DFT results

Ca5FeO6 in C2/m by r2SCAN+U -> mean phonon frequency (Ca) 246 cm-1, mean phonon frequency (Fe) 156 cm-1, mean phonon frequency (O) 353 cm-1
kesterite-type Cu2MgSnSe4 by DFT (r2SCAN) -> mean phonon frequency (Cu) 113 cm-1, mean phonon frequency (Mg) 247 cm-1, mean phonon frequency (Sn) 136 cm-1, mean phonon frequency (Se) 148 cm-1
K2C3O3N3H in Cmcm by DFT (r2SCAN) -> mean phonon frequency (K) 117 cm-1, mean phonon frequency (C) 982 cm-1, mean phonon frequency (O) 489 cm-1, mean phonon frequency (N) 710 cm-1, mean phonon frequency (H) 1764 cm-1
Gd3NCl6 in P-1 by DFT (r2SCAN) -> mean phonon frequency (Gd) 114 cm-1, mean phonon frequency (N) 484 cm-1, mean phonon frequency (Cl) 163 cm-1
YI3 in R-3 by r2SCAN+rVV10 -> mean phonon frequency (Y) 136 cm-1, mean phonon frequency (I) 76 cm-1
Ca3MoO6 in P2_1/c by DFT (r2SCAN) -> mean phonon frequency (Ca) 218 cm-1, mean phonon frequency (Mo) 258 cm-1, mean phonon frequency (O) 405 cm-1
KNaS2O7 in P-1 by DFT (r2SCAN) -> mean phonon frequency (K) 113 cm-1, mean phonon frequency (Na) 183 cm-1, mean phonon frequency (S) 667 cm-1, mean phonon frequency (O) 507 cm-1
La2WN4 in Fddd by DFT (r2SCAN) -> mean phonon frequency (La) 126 cm-1, mean phonon frequency (W) 196 cm-1, mean phonon frequency (N) 475 cm-1
Na6PbO5 in I4mm by DFT (r2SCAN) -> mean phonon frequency (Na) 210 cm-1, mean phonon frequency (Pb) 132 cm-1, mean phonon frequency (O) 339 cm-1
K2Sb4O11 in C2/m by DFT (r2SCAN) -> mean phonon frequency (K) 76 cm-1, mean phonon frequency (Sb) 240 cm-1, mean phonon frequency (O) 464 cm-1
MnSb2F12 in P-1 by r2SCAN+U+rVV10 -> mean phonon frequency (Mn) 197 cm-1, mean phonon frequency (Sb) 243 cm-1, mean phonon frequency (F) 323 cm-1
Sr3WO6 in P2_1/c by DFT (r2SCAN) -> mean phonon frequency (Sr) 140 cm-1, mean phonon frequency (W) 185 cm-1, mean phonon frequency (O) 400 cm-1
In3(PO4)2 in I-43d by DFT (r2SCAN) -> mean phonon frequency (In) 130 cm-1, mean phonon frequency (P) 634 cm-1, mean phonon frequency (O) 491 cm-1
TlCr3S5 in C2/m by DFT (r2SCAN) -> mean phonon frequency (Tl) 38 cm-1, mean phonon frequency (Cr) 228 cm-1, mean phonon frequency (S) 262 cm-1
monoclinic Rb2KScF6 by DFT (r2SCAN) -> mean phonon frequency (Rb) 72 cm-1, mean phonon frequency (K) 160 cm-1, mean phonon frequency (Sc) 315 cm-1, mean phonon frequency (F) 232 cm-1
CuH in P6_3mc by DFT (r2SCAN) -> mean phonon frequency (Cu) 104 cm-1, mean phonon frequency (H) 1098 cm-1
Nd4Si2O7Se3 in I4_1/amd by DFT (r2SCAN) -> mean phonon frequency (Nd) 125 cm-1, mean phonon frequency (Si) 574 cm-1, mean phonon frequency (O) 475 cm-1, mean phonon frequency (Se) 139 cm-1
Sr2AuP in P2_1/m by r2SCAN+rVV10 -> mean phonon frequency (Sr) 113 cm-1, mean phonon frequency (Au) 62 cm-1, mean phonon frequency (P) 181 cm-1
cubic perovskite CsCaF3 by DFT (r2SCAN) -> mean phonon frequency (Cs) 67 cm-1, mean phonon frequency (Ca) 245 cm-1, mean phonon frequency (F) 215 cm-1
AgAuF4 in Fddd by DFT (r2SCAN) -> mean phonon frequency (Ag) 77 cm-1, mean phonon frequency (Au) 142 cm-1, mean phonon frequency (F) 293 cm-1
RbY2CuS4 in Cmcm by DFT (r2SCAN) -> mean phonon frequency (Rb) 89 cm-1, mean phonon frequency (Y) 143 cm-1, mean phonon frequency (Cu) 119 cm-1, mean phonon frequency (S) 232 cm-1
CaAl2Si2 in P-3m1 by DFT (r2SCAN) -> mean phonon frequency 248 cm-1, Debye temperature of the mean phonon frequency 476 K, widest phonon gap 25 cm-1, zero point energy 46.1 meV/atom, isochoric specific heat at 298 K 0.728 J/(g K) [expt.: Debye temperature 390 K (CaAl2Si2 type, calorimetric, relaxation calorimetry)]
Rb2PtS2 in Immm by r2SCAN+rVV10 -> mean phonon frequency (Rb) 83 cm-1, mean phonon frequency (Pt) 116 cm-1, mean phonon frequency (S) 250 cm-1
Ga2Se5 in I4/m by r2SCAN+rVV10 -> mean phonon frequency (Ga) 173 cm-1, mean phonon frequency (Se) 142 cm-1
MgHg2S3 in Cmc2_1 by r2SCAN+rVV10 -> mean phonon frequency (Mg) 259 cm-1, mean phonon frequency (Hg) 56 cm-1, mean phonon frequency (S) 240 cm-1
VOF in P21 by r2SCAN+U -> mean phonon frequency (V) 298 cm-1, mean phonon frequency (O) 458 cm-1, mean phonon frequency (F) 312 cm-1
Ba5Ir2O10 in C2221 by DFT (r2SCAN) -> mean phonon frequency (Ba) 96 cm-1, mean phonon frequency (Ir) 179 cm-1, mean phonon frequency (O) 360 cm-1
YSc3(BO3)4 in P-1 by DFT (r2SCAN) -> mean phonon frequency (Y) 177 cm-1, mean phonon frequency (Sc) 264 cm-1, mean phonon frequency (B) 893 cm-1, mean phonon frequency (O) 499 cm-1
SmPS4 in I4_1/acd by DFT (r2SCAN) -> mean phonon frequency (Sm) 99 cm-1, mean phonon frequency (P) 419 cm-1, mean phonon frequency (S) 246 cm-1
Mg5CdO6 in C2/m by DFT (r2SCAN) -> mean phonon frequency (Mg) 325 cm-1, mean phonon frequency (Cd) 159 cm-1, mean phonon frequency (O) 418 cm-1
brownmillerite-type Ca2FeGaO5 by r2SCAN+U -> mean phonon frequency (Ca) 215 cm-1, mean phonon frequency (Fe) 253 cm-1, mean phonon frequency (Ga) 250 cm-1, mean phonon frequency (O) 411 cm-1
Mg14ZnNiO16 in Pmmm by r2SCAN+U -> mean phonon frequency (Mg) 349 cm-1, mean phonon frequency (Zn) 188 cm-1, mean phonon frequency (Ni) 232 cm-1, mean phonon frequency (O) 444 cm-1